DFT results

Calculations on NaRhSe2 [R-3m] with r²SCAN yield a hole conductivity effective mass (directional harmonic mean) of 1.606 m₀. With r²SCAN, we obtain for Ca3In2As4 [C2/m] (remark: doubtful) a hole conductivity effective mass (directional harmonic mean) of 0.291 m₀. With LAK, we obtain for RbLiMgS2 [I-4m2] a hole conductivity effective mass (directional harmonic mean) of 1.395 m₀. With r²SCAN, we obtain for Rb5BrI4 [I4/mmm] a hole conductivity effective mass (directional harmonic mean) of 1.422 m₀. Calculations on GaAl2P2Sb [I-4m2] with r²SCAN (remark: doubtful) yield a hole conductivity effective mass (directional harmonic mean) of 0.251 m₀. With SCAN+rVV10, we obtain for BaCdSe2O6 [R-3] a hole conductivity effective mass (directional harmonic mean) of 2.667 m₀. Calculations on W2STeSe2 [Cm] with rVV10 (remark: doubtful: it relaxed to a cell whose proportions differ from the given one's by over 8%) yield a hole conductivity effective mass (directional harmonic mean) of 0.916 m₀, a Hill-averaged shear modulus GH of 32.70 GPa, an aggregate Young's modulus Y (VRH) of 80.47 GPa, a Γ-point frequency of the computational cell's topmost phonon branch of 381.1 cm^-1, an enthalpy of mixing ΔH_mix from the P3m1 end members W2STe3 and W2SSe3 of 7.151 meV per atom and a ν_VRH of 0.230. Calculations on Mg3CdO4 [P-43m] with r²SCAN yield a hole conductivity effective mass (directional harmonic mean) of 1.506 m₀. Calculations on Sr2AgAuO4 [C2/m] with r²SCAN (remark: doubtful) yield a hole conductivity effective mass (directional harmonic mean) of 1.658 m₀. With GGA-PBEsol, we obtain for K2RbScI6 [R3] (remark: doubtful) a hole conductivity effective mass (directional harmonic mean) of 0.958 m₀. With r²SCAN, we obtain for sodium triniobate [C2/c] (remark: doubtful) a hole conductivity effective mass (directional harmonic mean) of 2.124 m₀. With optB88-vdW, we obtain for SnZnS2 [C2] a hole conductivity effective mass (directional harmonic mean) of 0.564 m₀. Calculations on BaScAgTe2Se [Cmcm] with r2SCAN+D3(BJ)-ATM yield a hole conductivity effective mass (directional harmonic mean) of 0.330 m₀ and an enthalpy of mixing ΔH_mix from the Cmcm end members BaScAgSe3 and BaScAgTe3 of -0.243 meV per atom. With r²SCAN, we obtain for Cs3Sc2AlSb3H3 [R3] (remark: doubtful) a hole conductivity effective mass (directional harmonic mean) of 1.827 m₀. Calculations on Au3NbSeS2Te [Cm] with r²SCAN yield a hole conductivity effective mass (directional harmonic mean) of 0.435 m₀, a Γ-point frequency of the computational cell's topmost phonon branch of 377.9 cm^-1 and an enthalpy of mixing ΔH_mix from the R3m end members Au3NbSe3Te and Au3NbS3Te of -1.359 meV per atom. With GGA-PBEsol, we obtain for ZnGa2O4 [Cmcm] a hole conductivity effective mass (directional harmonic mean) of 1.377 m₀.